First-principles data

With WC, we obtain for Hg2S2Se3Zn3 (space group R3m, #160) a heat of formation of -0.49 eV per atom.

Calculations on Ga2SbSe3Te (space group Cm, #8) with HSE06 yield a heat of formation of -0.36 eV per atom.

With r2SCAN, we obtain for AgAl4La2Zn3 (space group P-4m2, #115) a heat of formation of -0.46 eV per atom.

Calculations on As3In4P (space group Cm, #8) with LDA yield a heat of formation of -0.20 eV per atom.